Calculated properties

BaSn2Bi in Cm / r2SCAN+rVV10 / states at Fermi level with spin-orbit coupling: 0.48 per eV per atom
Ba$_2$Pd$_4$Ge$_3$Bi in P$\bar{4}$m2 / r2SCAN / states at Fermi level with spin-orbit coupling: 0.51 per eV per atom
AuIBr in P$\bar{1}$ / r2SCAN+rVV10 / states at Fermi level with spin-orbit coupling: 0.51 per eV per atom
ytterbium indium carbide Yb$_3$InC in Pm$\bar{3}$m / r2SCAN / states at Fermi level with spin-orbit coupling: 3.20 per eV per atom
lithium actinium plutonium nitride LiAcPu$_2$N$_4$ in Cmcm / r2SCAN / states at Fermi level with spin-orbit coupling: 0.22 per eV per atom
Hf-Ga-Al compound HfGa$_2$Al$_3$ in P$\bar{4}$m2 / r2SCAN / states at Fermi level with spin-orbit coupling: 0.30 per eV per atom
thorium nickel phosphide ThNi$_2$P$_2$ in P4/nmm / r2SCAN / states at Fermi level with spin-orbit coupling: 0.43 per eV per atom
Hf4Co3Ir in R-3m / r2SCAN / states at Fermi level with spin-orbit coupling: 0.36 per eV per atom / cohesive energy with spin-orbit coupling: 6.15 eV/atom
Zr-Ir-Pd compound Zr$_2$IrPd in Amm2 / r2SCAN / states at Fermi level with spin-orbit coupling: 0.79 per eV per atom
scandium hafnium iron silicide ScHf$_2$Fe$_4$Si$_4$ in C2/m / r2SCAN / states at Fermi level with spin-orbit coupling: 0.22 per eV per atom / cohesive energy with spin-orbit coupling: 5.43 eV/atom
thallium manganese chromium selenide Tl$_3$Mn$_2$CrSe$_6$ in C2/m / r2SCAN / states at Fermi level with spin-orbit coupling: 0.37 per eV per atom
Pd9AgBi2 in P4/mmm / r2SCAN / states at Fermi level with spin-orbit coupling: 0.55 per eV per atom
Cr-Mn-Pt-Zn compound CrMnPtZn in F$\bar{4}$3m / r2SCAN / states at Fermi level with spin-orbit coupling: 0.45 per eV per atom / cohesive energy with spin-orbit coupling: 3.73 eV/atom
magnesium gold germanide Mg$_2$AuGe in Pmmn / r2SCAN / states at Fermi level with spin-orbit coupling: 0.25 per eV per atom
V3Te4 in P63/m / r2SCAN+rVV10 / states at Fermi level with spin-orbit coupling: 0.41 per eV per atom
Mg2PdAu in P4/mmm / r2SCAN / states at Fermi level with spin-orbit coupling: 0.30 per eV per atom
Ag$_2$SbTeS$_4$ in C2/c / r2SCAN / states at Fermi level with spin-orbit coupling: 0.38 per eV per atom
Zr-Rh-Pt compound ZrRh$_4$Pt$_7$ in P$\bar{1}$ / r2SCAN / states at Fermi level with spin-orbit coupling: 1.18 per eV per atom / cohesive energy with spin-orbit coupling: 5.55 eV/atom
Mg-Hf-Ir compound MgHfIr$_2$ in Fm$\bar{3}$m / r2SCAN / states at Fermi level with spin-orbit coupling: 0.05 per eV per atom / cohesive energy with spin-orbit coupling: 6.03 eV/atom
Ti-Ta-Nb-Rh compound TiTaNbRh in P4mm / r2SCAN / states at Fermi level with spin-orbit coupling: 0.61 per eV per atom / cohesive energy with spin-orbit coupling: 6.32 eV/atom
Ta-Ru compound TaRu in Cmmm / r2SCAN / states at Fermi level with spin-orbit coupling: 0.80 per eV per atom / cohesive energy with spin-orbit coupling: 7.19 eV/atom
La-Cu-Sn compound La$_2$Cu$_2$Sn$_3$ in Cmcm / r2SCAN / states at Fermi level with spin-orbit coupling: 0.24 per eV per atom
Zr-Pt compound ZrPt$_7$ in I4/mmm / r2SCAN / states at Fermi level with spin-orbit coupling: 0.88 per eV per atom / cohesive energy with spin-orbit coupling: 5.75 eV/atom
Pd$_3$NiTi$_2$HfAs$_4$ in Pm / r2SCAN / states at Fermi level with spin-orbit coupling: 0.15 per eV per atom